Computed values

ZrVSi4 (P2) by DFT-r2SCAN -> volume 14.6 Å³/atom